With PBEsol, we obtain for rhombohedral In6GaAs7 [R3m, no. 160] a bulk modulus B of 57 GPa.
Calculations on cubic Pd7Co [Fm-3m, no. 225] with HSE06 yield a magnetic moment of 0.61 Bohr magnetons per atom.